1. solid Cr(C7H5N)2 (C7H5N has SMILES N#Cc1ccccc1), molecular solid crystallizing in P21/c, primitive cell containing 4 formula units: rev-vdW-DF2 (remark: this method missed its lab check on differences between like compounds) change in zero-point energy on sublimation -4.0 kJ/mol